Simulation summary

crystal & system & theory & remark & result \\
\hline
H$_{3}$PO$_{4}$-mediated Si–N bond breaking with H$_{3}$O⁺ participation in the Si(NH$_{2}$)$_{2}$(OH)-NH$_{2}$ cluster model of SiN_x in aqueous media & explicit solvation by 3 extra waters, 1 molar etchant in preassociated form, associative channel & PBE0-D3(BJ)/SMD//B3LYP-D4 & this method missed its lab check & Gibbs energy of the reactant complex relative to the separated reactants (25 °C) -50.4 kJ/mol; Gibbs energy of the first intermediate relative to the separated reactants (adduct, 25 °C) -107.6 kJ/mol; Gibbs energy of the second transition state relative to the separated reactants (H transfer, 25 °C) -100.3 kJ/mol; Gibbs energy of the second intermediate relative to the separated reactants (adduct, 25 °C) -108.1 kJ/mol; Gibbs energy of the third transition state relative to the separated reactants (Si-O forms, 25 °C) -74.3 kJ/mol; Gibbs energy of the third intermediate relative to the separated reactants (adduct, 25 °C) -122.0 kJ/mol \\
amorphous Ga-Zn oxide (Ga:Zn = 1:2) & O atom (neighbours Ga at 1.89 Å (which has 5 O), Ga at 1.90 Å (3 O), Zn at 1.95 Å (4 O); 2.78 Å from the defect) at an O vacancy (charge +1; the missing O was bonded to 1 Ga and 2 Zn; nearest metals Ga at 1.6 Å, Zn at 1.9 Å, Zn at 2.1 Å, Ga at 2.9 Å and Zn at 3.4 Å) & HSE06 on r2SCAN geometries & not checked against measurements; a learned potential made the glass; this form is never the stable one in HSE06 & isotropic ¹⁷O hyperfine coupling -60.0 MHz; principal ¹⁷O hyperfine value (smallest in size) -50.1 MHz; principal ¹⁷O hyperfine value (middle in size) -50.6 MHz; principal ¹⁷O hyperfine value (largest in size) -79.4 MHz \\
indium gallium oxide (amorphous, 3 In per 1 Ga) & O atom (bonded to 1 In and 2 Ga; 3.60 Å from the defect) at an O vacancy (charge +2; the missing O was bonded to 2 In and 2 Ga; nearest metals Ga at 2.0 Å, Ga at 2.1 Å, In at 2.6 Å, In at 2.7 Å and In at 3.6 Å) & r²SCAN & not checked against measurements; a learned potential made the glass; without the cell's charged background, about 0.2 eV higher per unit of positive charge; with the core hole its sign may differ & initial-state O 1s binding-energy shift (relative to its element's mean in the defect-free film) 0.03 eV; initial-state O 1s binding-energy shift (relative to the same atom without the defect) -0.40 eV \\
(101)-oriented alpha-cristobalite SiO$_{2}$ with a silanol number of 4.9 OH/nm2 (all single silanols) & reaction O-ZnMe* + NH3 → O-Zn(NH2)* + CH4 (co-reactant's ligand exchange; following O-H* + ZnMe2 → O-ZnMe* + CH4; the grafted Zn is bonded to one O of the surface), 1.63 nm² supercell & HSE06-D3(BJ)//r2SCAN+rVV10 & not checked against measurements & adsorption energy before reaction (negative if bound) -0.92 eV; reaction energy (from the separated reactants to the separated products) -0.25 eV; reaction energy (from the separated reactants to the separated products, at the best site found) -0.55 eV; reaction energy (from the separated reactants to the adsorbed products, before desorption) -0.36 eV; desorption energy of the gaseous product 0.11 eV \\
4H-carborundum & complex formed by Mg on the Si site and vanadium on the Si site, 4H polytype, charge +1, spin 1, on the hexagonal site of Si and the quasi-cubic site of Si, about Cs symmetry, nucleus: C with 3 Si at 1.85 to 1.86 Å and 1 Mg at 2.16 Å, 3.41 Å from the atom with the most spin & DD-PBE0 on HSE06 geometries & - & isotropic ¹³C hyperfine coupling a 16.7 MHz; axial ¹³C hyperfine coupling b (A∥ = a + 2b) 15.7 MHz; net spin on the atom (in its Voronoi cell) 0.335 electrons \\
gas-phase ion-pair formation e⁻ + Ta(NMe2) → Ta⁻ + NMe2⁺ (rearranged) + e⁻ & - & PBE0-D3(BJ)//ωB97X-D3(BJ) & not checked against measurements; an atom's spin-orbit lowering may be too small & thermochemical threshold energy at 0 K 9.32 eV \\
a-In–Ga–Zn–O with cation ratio In:Ga:Zn = 2:3:1 & O atom (bonded to 2 In and 1 Zn; to 2 In, 1 Ga and 1 Zn without the defect; 2.78 Å from the defect) at interstitial H (charge -1; as a hydroxyl; nearest metals In at 2.6 Å, Ga at 2.6 Å, In at 2.7 Å, Ga at 2.8 Å and In at 2.8 Å) & HSE06 on r2SCAN geometries & such values missed their lab check; a learned potential made the glass; metals trap two of the electrons, and in HSE06 such forms are almost never as stable as charge +1; includes a lasting rearrangement of the glass & quadrupole coupling C_Q of ¹⁷O 4.79 MHz \\
interstitial O$_{2}$ molecule in 1:3:6 amorphous In-Ga-Zn oxide (ratio In:Ga:Zn) & - & HSE & a learned potential made the glass; not checked against measurements; only 4 of 8 sites gave a value; it may sooner change its charge at most sites; a lower hop is often missed; one hop doesn't show how mobile it is; the sites that gave a value needn't be typical & standard deviation over sites beside voids of the lowest single-hop barrier (charge 0, O2 moves to another place) 0.97 eV \\
cyclo-[C(CH)CCHCHCH] on Al-terminated Ni$_{2}$Al$_{3}$(10$\bar{1}$1) & - & rev-vdW-DF2 & - & shortest bond from adsorbate C to surface Al 2.00 Å; longest C-C bond length within the adsorbate 1.47 Å \\
a-Si$_{2}$N$_{2}$O with coverages of 1.7 nm⁻² for NH$_{2}$, 3.4 nm⁻² for OH and 3.4 nm⁻² for NH & etch step (*N)(*O)2Si(NH2) + HF(g) + HF(g) → (*N)(*O)SiF(NH2) + *OH + HF(g) (HF breaking the Si-O back bond, with a second HF as the proton's relay), fourfold-coordinated Si, initially 1.63/1.64 Å from its O neighbors and 1.71/1.72 Å from its N neighbors, 1.63 Å bond dissociates, 1.18 nm² simulation cell & r2SCAN+rVV10 & its edge-sharing tetrahedra may be unusually reactive; one patch of a glass that a learned potential made; one site of one small amorphous model; the surface is metastable, as it has a lower form & highest occupied level of the slab (after the step, with any gaseous product gone, relative to vacuum) -5.76 eV; lowest unoccupied level of the slab (after the step, with any gaseous product gone, relative to vacuum) -1.27 eV; change in the cell's outward dipole (after the step, with any gaseous product gone, from the surface before the step) -0.08 e Å \\
a 4-layer stack of GaSe in AbbA BccB CbbC BccB stacking & sites lettered from the bottom, anions in capitals & rev-vdW-DF2 & not checked against measurements & valence band maximum relative to the vacuum above -5.450 eV; conduction band minimum relative to the vacuum above -4.408 eV \\
amorphous InGaZnO$_{4}$ with 6.9 OH/nm² & loss peak (mostly the Si-H stretch of SiH2 bonded to N and O; the lower in wavenumber of 2 such) in the infrared difference spectrum (after less before, reacting groups only, field normal to the surface, 20 cm-1 line width) of the step O-H* + O-SiH2(NHtBu)* → (O)2SiH2* + tBuNH2 (earlier: SiH2(NHtBu)2 binds at O-H and loses NHtBu as tBuNH2), cell area 1.2 nm² & r2SCAN+rVV10 & not checked against measurements; one small patch, and a learned potential made the glass; the product may have lower forms & infrared intensity lost (per cell, as that of one line of the same height) 34 km/mol \\
thermal ALD of NiSi on Ni/Si-terminated NiSi(010) (axes b < a < c) from Ni(dmap)2, then Si2Cl6, then H2 & doses: 10 Pa for 2 s then 100 Pa for 10 s then 100 Pa for 10 s, with 5 s purges, dmap: 1-dimethylamino-2-propoxide & a mean-field microkinetic model on optB88-vdW//rev-vdW-DF2 (worse than guessing on published processes) & this model missed its lab check; growth from the precursor alone may be false; the precursor already loosens a ligand as it lands; the model has no sink for the precursor's carbon, so any that stays limits growth; saturation is unsure, as dense layers rebuild the surface; unlimited, CVD-like growth from an endless supply of gas, off the film's composition, with solid C favoured & net Ni growth per cycle (200 °C) 0.40 atoms/nm²; net Si growth per cycle (200 °C) 0.00 atoms/nm²; net Ni growth per cycle (400 °C) 710 atoms/nm²; net Si growth per cycle (400 °C) 0.76 atoms/nm² \\
corundum (aluminum(III) oxide) & vanadium on the Al site, charge state -1, total spin 3/2, approximate point group C3 & PBEsol on HSE06 geometries & - & net spin on all the Al atoms 0.07 electrons; net spin on all the O atoms 0.36 electrons; net spin on all the V atoms 2.57 electrons \\
gas-phase dissociative ionization e⁻ + SiH3(NMe2) → SiH3 + NMe2⁺ (rearranged) + 2 e⁻ & - & r2SCAN-D4//ωB97X-D3(BJ) & not checked against measurements & thermochemical threshold energy at 0 K 9.43 eV \\
otherwise clean InN(10$\bar{1}$0) surface & reaction Al(CH3)2* → AlCH3* + CH3* (decomposition of an adsorbed fragment; the group's CH3 moves to a surface In atom that is three or more bonds from its site, and its Al atom bonds to a surface N atom that is two bonds from its site) at two bonded surface atoms (In-H and N-Al(CH3)2), 1.61 nm² surface cell & rev-vdW-DF2//r2SCAN+rVV10 & r2SCAN+rVV10 missed its lab check on barriers & activation barrier (from an intermediate) 0.14 eV; reverse barrier 0.48 eV \\